harmonic transition-state theory on rev-vdW-DF2 predicts that the reaction Ti(CH3)(NH2)Cp2* + H* → Ti(NH2)Cp2* + CH4* on N/Ti-terminated TiN(100) (remark: this method missed its lab check on barriers) has a log10 of the forward reaction rate per site in s⁻¹ at unit coverages and 200 °C of 3.5, a log10 of the forward reaction rate per site in s⁻¹ at unit coverages and 300 °C of 5.2, a log10 of the forward reaction rate per site in s⁻¹ at unit coverages and 400 °C of 6.3 and a log10 of the backward rate constant in site⁻¹ s⁻¹ at 300 °C and unit coverages of -10.1.
DFT (r2SCAN) predicts that an O atom (bonded to 4 In at 2.21 to 2.23 Å) in amorphous In-Zn mixed oxide with a molar In-to-Zn ratio of 5:1 (defect-free, quenched sample 7) (remark: such values missed their lab check; a learned potential made the glass; the sign means little, as η is near 1) has a ¹⁷O quadrupole coupling constant (C_Q) of -1.30 MHz and a quadrupole asymmetry parameter η of 0.99.
RPBE + harmonic transition-state theory on rescaled rev-vdW-DF2 geometries and vibrations predicts that near-surface diffusion of atomic N into the Mo(111) slab (the most weakly bound atom of an adsorbed layer of 9.7 N atoms/nm² (5 per cell), with the others left on the surface, from its most stable site on the surface to that up to 2.15 Å deep) (remark: not checked against measurements; the layer reconstructs the surface, and other reconstructions may be lower; a whole plane shifted sideways, so it may depend on the slab's size; rough, as the saddle is mainly a motion of other atoms; the saddle leads to a state with another adatom moved) has a decadic logarithm of the 200 °C rate coefficient in s⁻¹ of -10.6, a decadic logarithm of the 300 °C rate coefficient in s⁻¹ of -6.5 and a decadic logarithm of the 400 °C rate coefficient in s⁻¹ of -3.6.
PBEsol on r2SCAN geometries gives Hf on W's site in amorphous W36Si14N50 (mean over sites) (remark: not checked against measurements; a learned potential made the glass; sites were chosen for an easy hop of the host's atom) an Em (hop into adjacent W vacancy) of 1.34 eV.
binary-encounter-Bethe (BEB) theory on G0W0 levels//ωB97X-D3(BJ) predicts that gaseous InH(OEt) (name: ethoxohydridoindium) (remark: not checked against measurements) has a rate coefficient for ionization by electron impact (Maxwell–Boltzmann distribution, k_BT_e = 2 eV) of 5e-16 m³/s, a rate coefficient for ionization by electron impact (Maxwell–Boltzmann distribution, k_BT_e = 3 eV) of 3.3e-15 m³/s, a rate coefficient for ionization by electron impact (Maxwell–Boltzmann distribution, k_BT_e = 5 eV) of 1.9e-14 m³/s and a rate coefficient for ionization by electron impact (Maxwell–Boltzmann distribution, k_BT_e = 10 eV) of 9.1e-14 m³/s.
r2SCAN+rVV10 predicts that the reaction N2H4(g) + Cl* → N2H3* + HCl(g) (exchange with a surface group; the molecule's H atom bonds to the surface group's Cl atom, and the rest of the molecule stays on the surface) at a surface Ga atom on (11-20) surface of GaN, otherwise clean (a neighbouring N bears H, 1.14 nm² cell) has a change in outward dipole moment per cell from the pre-reaction to the post-reaction surface (any gaseous product removed) of 0.75 e Å.
HSE06 ΔSCF predicts that an O atom (bonded to 1 Si at 1.61 Å and 1 As at 1.83 Å with an angle of 114°; bonded to the added As; 3.0 Å into the amorphous SiO2 from the interface at the Si face (0001) of 4H-SiC) at a Si dangling bond (backed by three O) with As in place of the Si (charge 0; 4.7 Å into the amorphous SiO2 from the interface at the Si face (0001) of 4H-SiC) in a stack of SiO2 on the polar faces of 4H-SiC (remark: atoms' shifts narrowly missed their lab check; one small model of the interface) has an EB(O 1s, with defect) − EB(O 1s, same atom without defect) of -0.57 eV.
r2SCAN ΔSCF on r2SCAN+rVV10 geometries gives an O atom (in C5O5W; bonded to C; 3.6 Å above the adsorbate-free surface's top heavy atom; one of 4 alike) of the adsorbed product of the step W(CO)6 → W(CO)5* + CO on α-cristobalite SiO2(101) slab with single (Q3) silanols at a coverage of 4.9 nm⁻² (coverage 0.61 per nm²) (remark: its lab check passed, but had no case like this; the product may have lower forms) an O 1s BE (vs. E_vac of the adsorbate-free surface, one-point calibration to experiment) of 538.78 eV, a ΔBE(O 1s) vs. the substrate peak of 0.81 eV, an initial-state O 1s chemical shift referenced to the substrate signal of 1.62 eV and a final-state term of ΔEB(O 1s) relative to the substrate peak of -0.81 eV.
optB88-vdW on rev-vdW-DF2 geometries predicts that an ordered monolayer of the thiol C2H6S (R-SH → RS* + ½ H2, R = ethyl) on uncoated RuAl(110) substrate (3.19 molecules per nm², 2 per cell) (remark: not checked against measurements; r2SCAN+rVV10's magnetism here may be an artefact) has a SAM formation energy per molecule vs the unfunctionalized surface and gas-phase precursor (negative if exothermic) of -2.15 eV.
rev-vdW-DF2//r2SCAN+rVV10 predicts that a rearranged form of hydroxylated tetragonal SrTiO3(001), SrO-ended, with OH that bridge two Sr and lattice OH, after replacing 0.8 OH per nm² by Br (1.21 nm² cell) has a shift of the vacuum level from the unmodified surface, relative to the potential deep in the slab of 0.81 eV.
HSE06 on r2SCAN geometries predicts that an In atom (neighbours O at 2.07, 2.09, 2.17, 2.18 and 2.30 Å; nearest metal In at 3.14 Å; 5.12 Å from the defect) at an O vacancy with one H 3.3 Å away (charge 0; as H on metal; the missing O was bonded to 3 In; the metals nearest to the vacant site are In at 1.6 Å, In at 2.1 Å, In at 2.4 Å, In at 3.1 Å and In at 3.8 Å) in In2O3 (amorphous) (remark: a learned potential made the glass; this form is never the stable one in HSE06) has a site-projected s spin magnetisation (PAW sphere) of 0.004 electrons, an α minus β p-electron population in the atom's PAW sphere of 0.002 electrons and a spin-up minus spin-down d occupation in the atom's PAW sphere of 0.001 electrons.
harmonic transition-state theory on r2SCAN+rVV10//rev-vdW-DF2 gives the reaction Si2H6* → 2 SiH3* on Si-terminated Mo3Si(110) precovered with 7.4 Br per nm² (1.35 nm² cell) (remark: the same calculation in rev-vdW-DF2 missed its lab check on clean surfaces' barriers; the layer rearranges into a higher form than its reference, and a lower one may exist; an adsorbed state may be short-lived; the saddle has no imaginary mode on a rigid slab; the saddle is mainly another motion than the bond's breaking) a log10 of the backward rate constant in site⁻¹ s⁻¹ at 300 °C and unit coverages of -11.0.
DFT (r2SCAN) gives a Ga atom (bonded to 5 O; to 4 O without the defect; 3.43 Å from the defect) at interstitial H (charge -1; as a hydroxyl; nearest metals Ga at 2.4 Å, Ga at 2.5 Å, Ga at 2.8 Å, Ga at 3.0 Å and Ga at 3.2 Å) in amorphous Ga-Zn mixed oxide with a molar Ga-to-Zn ratio of 5:1 (remark: not checked against measurements; a learned potential made the glass; metals trap two of the electrons; includes a lasting rearrangement of the glass; without the cell's charged background, about 0.2 eV higher per unit of positive charge; with the core hole its sign may differ) a ΔEB(Ga 1s, initial state) with respect to the pristine-film Ga average of -0.29 eV and an initial-state Ga 1s core-level binding energy shift relative to the same atom in the defect-free structure of -0.11 eV.
DD-r2SCAN gives the point defect Sc_C in C (carbon) (Fd-3m) (net spin 1 μB at charge 0 and 0 μB at charge -1) (remark: a lower electronic state was found; such values missed their lab check) an emission FWHM at 0 K for electron capture in charge state 0 of 0.22 eV and an emission FWHM at 0 K for hole capture in charge state -1 of 0.20 eV.
DFT (r2SCAN) gives an O atom (bonded to 2 In and 2 Zn at 1.99 to 2.18 Å) in amorphous In-Ga-Zn oxide (In:Ga:Zn = 3:1:1) (defect-free, quenched sample 6) (remark: such values missed their lab check; a learned potential made the glass) a ¹⁷O quadrupole coupling constant (C_Q) of -1.95 MHz and a quadrupole asymmetry parameter η of 0.70.
rev-vdW-DF2 gives a single Sc_Ir defect on a site 4.6 Å under the stepped (211) surface of Ir (remark: this method missed its lab check on pure metals) a Sc_Ir defect formation energy with chemical potentials from solid Sc and solid Ir of -1.98 eV.